Computed values

WReS2Se2 [P-6m2], +1.5% biaxial strain in the (0001) plane by rev-vdW-DF2 -> volume 19 Å³ per atom